Simulation summary

1. Hg solute at the Σ7(321)[-111] STGB of fcc Al, ground-state solute position, one solute per 1.19 nm² of boundary: r2SCAN shortest Hg-Al distance from the solute 2.64 Å, Bader charge of the Hg solute -1.97 e, Voronoi volume of the Hg solute 17.6 Å³